* fluorinated monoclinic HfO<sub>2</sub>(001) with a bridging-F coverage of 7.6 nm⁻², recoil ejection of Hf from the surface, kick 25° from the outward normal at a random open azimuth to the Hf atom, which has 4 Hf-O and 2 Hf-F bonds to the surface and lies 1.13 Å below the highest atom, 1.06 nm² cell at 0 K, one trajectory after a recoil of 30.67 eV, the departing fragment being the kicked atoms with any ligands that hung on them, less any that have broken away: r2SCAN molecular dynamics (remark: may be off, as the trajectory didn't conserve energy well) F<sub>restore</sub> on the departing fragment, t = 10.81 fs 4.45 eV/Å, F<sub>restore</sub> on the departing fragment, t = 20.74 fs 4.75 eV/Å, F<sub>restore</sub> on the departing fragment, t = 31.24 fs 7.10 eV/Å, F<sub>restore</sub> on the departing fragment, t = 42.74 fs 7.98 eV/Å, F<sub>restore</sub> on the departing fragment, t = 57.71 fs 7.61 eV/Å, F<sub>restore</sub> on the departing fragment, t = 72.68 fs 7.61 eV/Å
* pristine Mo(110) after an uptake of 3.6 H atoms nm⁻², recoil ejection of MoH from the surface, MoH kicked as a unit along the outward surface normal, shared ligands included, 10 Mo-Mo and 2 H-Mo surface bonds, Mo 1.07 Å below the topmost atom, 0.84 nm² supercell, T = 0 K, one 8.011 eV recoil trajectory, fragment taken as the kicked atoms with whatever ligands clung to them, less any lost: r2SCAN molecular dynamics F<sub>restore</sub> on the departing fragment, t = 13.99 fs 2.93 eV/Å, F<sub>restore</sub> on the departing fragment, t = 27.19 fs 2.24 eV/Å, F<sub>restore</sub> on the departing fragment, t = 42.59 fs 2.63 eV/Å, F<sub>restore</sub> on the departing fragment, t = 62.39 fs 2.36 eV/Å, F<sub>restore</sub> on the departing fragment, t = 82.19 fs 1.73 eV/Å, F<sub>restore</sub> on the departing fragment, t = 108.59 fs 1.20 eV/Å